DFT results

We ran GAM on a neutral Al vacancy in W5AlN6 (P3m1) (48-atom cell, from the pure elements) (remark: doubtful: it includes the strain energy of another functional's geometry) and found that its formation energy is 2.61 eV.

We ran r²SCAN+D3(BJ) on Cd$_{3}$SnSe$_{4}$ (100) (I$\bar{4}$2m) (6.2 Å thick layer) and found that its ionization potential is 5.96 eV.

When Cs$_{2}$AgPbCl$_{6}$ (I4/mmm) is calculated with DFT (r2SCAN), the density of states within about 0.4 eV of the Fermi level is 0.150 states/eV per atom.

We ran DFT (PBEsol) on PtCuAl (F$\bar{4}$3m) and found that its elastic constant C44 is 6.25 GPa, its Poisson's ratio (Hill average) is 0.477, its longitudinal speed of sound in a polycrystal is 3.943 km/s, its transverse speed of sound in a polycrystal is 0.820 km/s and its elastic Debye temperature is 110.2 K.

We ran hybrid DFT (HSE06) on Au on the Pd site (Au$_\text{Pd}$) (next to 4 Hf and 8 Pd) in ScHfPd$_{6}$ (P4/mmm) (substituted fraction x = 1/24) (remark: doubtful: the average over energy may be far from the value at the Fermi level itself, and can even change the other way) and found that its density of states within about 0.4 eV of the Fermi level is 0.135 states/eV per atom.

We ran DFT (r2SCAN) on Ba$_{2}$WInO$_{6}$ (Fm$\bar{3}$m) and found that its lattice constant a is 8.262 Å.

We ran DFT (PBEsol) on Si on the O site (Si$_\text{O}$) (next to 1 Zr) in Ruddlesden-Popper Ba$_{2}$ZrO$_{4}$ (substituted fraction x = 1/20) and found that its substitution energy is 8.45 eV.

When CaBiS2Br (C2/m) is calculated with DFT (PBEsol), the bulk modulus is 35 GPa.

We ran r²SCAN+SOC on a neutral Se vacancy (site 1 of 5) in Sc2Ge2Se5 (Cm) (36-atom cell) (remark: doubtful) and found that its calculated widest gap near the Fermi level is 0.251 eV.

We ran DFT (r2SCAN) on a neutral Ga-on-Mg antisite (Ga$_\text{Mg}$) in Mg$_{2}$Ga$_{5}$ (I4/mmm) (28-atom supercell, Mg-rich conditions) and found that its formation energy is 1.19 eV.

We ran PBEsol+DMFT on the (110) surface of MnRuCoSi (F-43m) (4.0 Å film) and found that its largest lasting moment of a d shell in the paramagnet is 3.525 μB and its largest instantaneous moment of a d shell is 3.695 μB.

When the (11-20) surface of VPd2Au (R3m) (6.9 Å film) is calculated with DFT (PBEsol), the surface energy is 1.85 J/m2.